DFT results

crystal & symmetry & system & functional & remark & ⟨d_NN⟩ (Br site, 4-fold coordination) [Å] \\
\hline
trigonal Na2PO8Br & P3 & with the lattice vectors of Na2PO8Cl & PBEsol & doubtful & 1.634 \\